[r2SCAN+rVV10] TlCdClF2 in P4mm: minimum Cd–F interatomic distance = 2.22 Å, minimum Cd–Cl interatomic distance = 2.53 Å, minimum Tl–F interatomic distance = 2.82 Å
[r2SCAN] La5Ti5O17 in Pnnm, No. 58: minimum Ti–O interatomic distance = 1.80 Å, minimum La–O interatomic distance = 2.41 Å
[r2SCAN] DySe (dysprosium monoselenide) in Fm-3m, No. 225: minimum Dy–Se interatomic distance = 2.87 Å
[r2SCAN] MoN2 (molybdenum dinitride) in P-6m2, No. 187: d_NN(N–N) = 1.39 Å, minimum Mo–N interatomic distance = 2.09 Å
[r2SCAN+rVV10] C12H12Br2HgN2 in P-1, No. 2: minimum H–C interatomic distance = 1.08 Å, minimum N–C interatomic distance = 1.33 Å, d_NN(C–C) = 1.39 Å, minimum N–Hg interatomic distance = 2.36 Å, minimum Hg–Br interatomic distance = 2.60 Å
[r2SCAN+rVV10] PdNF in P-1, No. 2: d_NN(N–N) = 1.11 Å, minimum Pd–N interatomic distance = 1.89 Å, minimum Pd–F interatomic distance = 1.99 Å
[r2SCAN+rVV10] BiPaS4 in C2/m: minimum Pa–S interatomic distance = 2.60 Å, minimum Bi–S interatomic distance = 2.81 Å
[r2SCAN] PdSn4 in Ccce, No. 68: minimum Pd–Sn interatomic distance = 2.80 Å
[r2SCAN] Fe7Zn in I4/mmm, No. 139: d_NN(Fe–Fe) = 2.47 Å, minimum Fe–Zn interatomic distance = 2.50 Å
[r2SCAN+U] LiV2O4 in R-3m, No. 166: minimum Li–O interatomic distance = 1.92 Å, minimum V–O interatomic distance = 1.97 Å
[r2SCAN] SrAg2V4O12 in P4/nbm, No. 125: minimum V–O interatomic distance = 1.66 Å, minimum Ag–O interatomic distance = 2.37 Å, minimum Sr–O interatomic distance = 2.57 Å
[r2SCAN+U+rVV10] KHgCoCl6 in C2, No. 5: minimum Co–Cl interatomic distance = 2.15 Å, minimum Hg–Cl interatomic distance = 2.29 Å, minimum K–Cl interatomic distance = 3.18 Å